Computed values

- Sn₂MgCa₂Li₂Te₆ (space group R3̄m, No. 166): r²SCAN magnetic moment per atom 0.00 μB/atom
- Ti2VN3 (space group C2/m): r²SCAN magnetic moment per atom 0.00 μB/atom
- GaCd₂CuS₄ (space group I4̄2m, No. 121): r²SCAN magnetic moment per atom 0.00 μB/atom
- CdAl₂S₄ (cadmium thioaluminate) (space group P3̄m1, No. 164): r2SCAN+rVV10 magnetic moment per atom 0.00 μB/atom